Q: What does DFT (PBEsol) give for AgSrSbSe3 (#11)?
A: The ρ is 5.980 g/cc, the nearest-neighbor distance averaged over all atoms is 2.788 Å, the a is 8.348 Å, the lattice parameter b is 4.145 Å, the c-axis lattice parameter is 9.149 Å and the lattice angle β of the conventional cell is 103.5 degrees.

Task: estimate the r2SCAN meta-GGA result for Al2Ga8AsPSb8 (#8).
Answer: ρ 5.105 g/cc, nearest-neighbor distance averaged over all atoms 2.576 Å, a 34.95 Å, lattice parameter b 4.271 Å, c-axis lattice parameter 7.392 Å and lattice angle β of the conventional cell 94.07 degrees

Task: estimate the r2SCAN meta-GGA result for Ca8PdAu5Zn2 (Fmm2).
Answer: ρ 6.348 g/cc, nearest-neighbor distance averaged over all atoms 2.903 Å, a 8.133 Å, lattice parameter b 8.931 Å, c-axis lattice parameter 22.23 Å and mean interatomic distance between gold and its 2 nearest neighbouring atoms 2.779 Å

Task: estimate the r2SCAN meta-GGA result for Rb2GeClIBr2 (#71).
Answer: ρ 3.548 g/cc, nearest-neighbor distance averaged over all atoms 2.938 Å, a 5.228 Å, lattice parameter b 5.754 Å, c-axis lattice parameter 17.60 Å and mean Br NN distance 2.832 Å

Task: estimate the r2SCAN meta-GGA result for Co3IrAlGa3 (Pmmm).
Answer: ρ 10.36 g/cc, nearest-neighbor distance averaged over all atoms 2.459 Å, a 2.930 Å, lattice parameter b 4.077 Å, c-axis lattice parameter 8.125 Å and mean interatomic distance between aluminum and its 8 nearest neighbouring atoms 2.493 Å

Q: What does r2SCAN meta-GGA give for SnAlLiSe4 (#74)?
A: The ρ is 4.806 g/cc, the nearest-neighbor distance averaged over all atoms is 2.548 Å, the a is 7.587 Å, the lattice parameter b is 7.866 Å, the c-axis lattice parameter is 10.85 Å and the mean interatomic distance between lithium and its 4 nearest neighbouring atoms is 2.515 Å.

Q: What does r2SCAN meta-GGA give for WV3C4 (#42)?
A: The ρ is 8.326 g/cc, the nearest-neighbor distance averaged over all atoms is 2.116 Å, the a is 5.405 Å, the lattice parameter b is 5.728 Å, the c-axis lattice parameter is 9.913 Å and the mean interatomic distance between vanadium and its 6 nearest neighbouring atoms is 2.134 Å.

Task: estimate the r2SCAN meta-GGA result for RbCs7As2I2 (#6).
Answer: ρ 3.369 g/cc, nearest-neighbor distance averaged over all atoms 3.624 Å, a 10.73 Å, lattice parameter b 6.327 Å, c-axis lattice parameter 10.96 Å and lattice angle β of the conventional cell 109.9 degrees

Task: estimate the r2SCAN meta-GGA result for CuCrTi3Te8 (#160).
Answer: ρ 6.048 g/cc, nearest-neighbor distance averaged over all atoms 2.660 Å, a 7.865 Å, c-axis lattice parameter 19.68 Å, mean interatomic distance between titanium and its 6 nearest neighbouring atoms 2.786 Å and mean interatomic distance between chromium and its 6 nearest neighbouring atoms 2.766 Å

Task: estimate the HSE06+D3 result for Bi2TeSeS (#12).
Answer: ρ 7.287 g/cc, nearest-neighbor distance averaged over all atoms 2.886 Å, a 20.19 Å, lattice parameter b 4.162 Å, c-axis lattice parameter 7.195 Å and lattice angle β of the conventional cell 98.15 degrees

Q: What does HSE06 hybrid DFT give for Sc3LuH4O4Se4 (#8)?
A: The ρ is 4.872 g/cc, the nearest-neighbor distance averaged over all atoms is 1.705 Å, the a is 10.96 Å, the lattice parameter b is 7.589 Å, the c-axis lattice parameter is 6.406 Å and the lattice angle β of the conventional cell is 117.5 degrees.

Q: What does r2SCAN meta-GGA give for Zn10Ti7ZrHf2 (#107)?
A: The ρ is 7.450 g/cc, the nearest-neighbor distance averaged over all atoms is 2.714 Å, the a is 4.482 Å, the c-axis lattice parameter is 31.88 Å, the mean interatomic distance between zirconium and its 8 nearest neighbouring atoms is 2.803 Å and the mean interatomic distance between titanium and its 8 nearest neighbouring atoms is 2.719 Å.

Q: What does r2SCAN meta-GGA give for AgPSe (#62)?
A: The ρ is 5.308 g/cc, the nearest-neighbor distance averaged over all atoms is 2.290 Å, the a is 12.41 Å, the lattice parameter b is 3.650 Å, the c-axis lattice parameter is 6.016 Å and the mean interatomic distance between silver and its 4 nearest neighbouring atoms is 2.617 Å.

Task: estimate the r²SCAN+rVV10 result for Bi2PbTe3Se (#6).
Answer: ρ 7.703 g/cc, nearest-neighbor distance averaged over all atoms 3.056 Å, a 7.594 Å, lattice parameter b 4.386 Å, c-axis lattice parameter 14.29 Å and lattice angle β of the conventional cell 100.2 degrees

Q: What does r2SCAN meta-GGA give for TiCuCsSe3 (#11)?
A: The ρ is 5.102 g/cc, the nearest-neighbor distance averaged over all atoms is 2.653 Å, the a is 9.161 Å, the lattice parameter b is 3.822 Å, the c-axis lattice parameter is 10.02 Å and the lattice angle β of the conventional cell is 116.8 degrees.

Q: What does r2SCAN meta-GGA give for PtPd3O2Cl4 (#12)?
A: The ρ is 5.642 g/cc, the nearest-neighbor distance averaged over all atoms is 2.144 Å, the a is 11.72 Å, the lattice parameter b is 6.408 Å, the c-axis lattice parameter is 6.414 Å and the lattice angle β of the conventional cell is 122.8 degrees.

Task: estimate the r2SCAN meta-GGA result for Ca4SrBaO6 (#12).
Answer: ρ 4.274 g/cc, nearest-neighbor distance averaged over all atoms 2.444 Å, a 18.43 Å, lattice parameter b 3.519 Å, c-axis lattice parameter 6.110 Å and lattice angle β of the conventional cell 109.3 degrees

Q: What does DFT (PBEsol) give for Co6CrMn2Ge3 (#12)?
A: The ρ is 8.848 g/cc, the nearest-neighbor distance averaged over all atoms is 2.458 Å, the a is 8.155 Å, the lattice parameter b is 5.537 Å, the c-axis lattice parameter is 6.293 Å and the lattice angle β of the conventional cell is 104.4 degrees.

Q: What does r2SCAN meta-GGA give for La2SrBaN2Se2 (#7)?
A: The ρ is 4.955 g/cc, the nearest-neighbor distance averaged over all atoms is 2.611 Å, the a is 6.408 Å, the lattice parameter b is 10.80 Å, the c-axis lattice parameter is 6.670 Å and the lattice angle β of the conventional cell is 90.31 degrees.

Q: What does HSE06 hybrid DFT give for Ba5S4Te (#87)?
A: The ρ is 4.472 g/cc, the nearest-neighbor distance averaged over all atoms is 3.163 Å, the a is 10.32 Å, the c-axis lattice parameter is 6.573 Å and the mean interatomic distance between sulfur and its 6 nearest neighbouring atoms is 3.247 Å.

Task: estimate the DFT (PBEsol) result for Pd2Ni2TiSc3 (#22).
Answer: ρ 6.675 g/cc, nearest-neighbor distance averaged over all atoms 2.690 Å, mean interatomic distance between palladium and its 14 nearest neighbouring atoms 2.919 Å and mean interatomic distance between nickel and its 14 nearest neighbouring atoms 2.944 Å

Q: What does HSE06 hybrid DFT give for SrCa2In4O9 (R32)?
A: The ρ is 5.688 g/cc, the nearest-neighbor distance averaged over all atoms is 2.185 Å, the a is 5.687 Å, the c-axis lattice parameter is 24.11 Å, the mean interatomic distance between strontium and its 3 nearest neighbouring atoms is 2.400 Å and the mean interatomic distance between calcium and its 3 nearest neighbouring atoms is 2.368 Å.

Q: What does DFT (PBEsol) give for Mo4RuRh7Co4 (Fmm2)?
A: The ρ is 11.51 g/cc, the nearest-neighbor distance averaged over all atoms is 2.599 Å, the a is 7.468 Å, the lattice parameter b is 7.497 Å, the c-axis lattice parameter is 14.85 Å and the mean interatomic distance between ruthenium and its 12 nearest neighbouring atoms is 2.647 Å.

Q: What does r²SCAN+D3(BJ) give for Ag3Cl5F (#44)?
A: The ρ is 4.207 g/cc, the nearest-neighbor distance averaged over all atoms is 2.324 Å, the a is 6.134 Å, the lattice parameter b is 10.60 Å, the c-axis lattice parameter is 6.314 Å and the mean interatomic distance between fluorine and its 2 nearest neighbouring atoms is 2.116 Å.